DFT results

| formula | system | theory | remark | E$_{t}$ − E$_{v}$ (+2/+1), In$_{0.5}$Ga$_{0.5}$As [eV] |
|---|---|---|---|---|
| an As vacancy with added H near the interface of Al2O3 on cation-terminated In0.5Ga0.5As(001) | 4.9 Å into the In0.5Ga0.5As from interface 1, the upper cation-terminated (001) face of In0.5Ga0.5As against Al2O3 | HSE06 | one site in one model; one charge is only metastable; this method missed its lab check | 0.54 |